According to r2SCAN meta-GGA, K diffusion by exchange with a vacancy in Ta (Im-3m, cubic) (on the Ta sublattice, in a pair with one Ta vacancy) (remark: not checked against measurements; may not be converged with the cell's size) has an impurity–vacancy binding energy (positive if attractive) of 1.73 eV. At the PBEsol on rescaled r²SCAN geometries level, the O_i defect in Mo2C (Pbcn, orthorhombic) (other low-energy O position, 6 Mo + 2 C coordination, distance to nearest ideal Mo site 2.04 Å) (remark: not checked against measurements; the lowest interstitial has a host atom off its site, which may take a high barrier to reach) shows an energy relative to r2SCAN's most stable site (O next to 4 Mo, host C displaced off the lattice sites), without zero-point energy of 0.10 eV. According to rev-vdW-DF2, the band of the C-H stretch of CH3 bonded to N (the lower in wavenumber of 2 such; 2 modes per cell) at the reacting site before the step NMe2* + H* → HNMe2 (earlier: HNMe2 dissociates at a bond to H) on bare Rh(111) (1.0 nm² cell) has a ⟨d⟩ of the stretching bonds of 1.115 angstrom. According to GGA-PBEsol, the band of the bend of OH bonded to two Hf (the 2nd highest in wavenumber of 5 such; one mode per cell) at the reacting site before the step O-HfCl3* + H2O → O-HfCl2(OH)* + HCl (earlier: HfCl4 binds at O-H and loses Cl as HCl) on amorphous HfO2 surface model (OH coverage = 6.7 nm⁻²) (1.2 nm² surface cell) (remark: not checked against measurements; one small patch, and a learned potential made the glass; rough, from few k-points) has an integrated IR absorption intensity per cell, summed over both in-plane polarisations of 130 km/mol.